Calculated properties

Within r2SCAN meta-GGA, MnCoAl2 (I4/mmm) is found to have a volume of 13 Å³ per atom. CrVO4-III (temperature: 300) was studied in r2SCAN meta-GGA (remark: without scattering by spins), where its lattice thermal conductivity in its best direction at 300 K by the Boltzmann equation in r2SCAN equals 28.63 W/(m K), its mean lattice thermal conductivity with one isotope of each element at 300 K by the Boltzmann equation in r2SCAN equals 27.76 W/(m K), its lattice thermal conductivity along a at 300 K by the Boltzmann equation in r2SCAN equals 28.63 W/(m K), its lattice thermal conductivity along b at 300 K by the Boltzmann equation in r2SCAN equals 26.09 W/(m K) and its lattice thermal conductivity along c at 300 K by the Boltzmann equation in r2SCAN equals 28.15 W/(m K).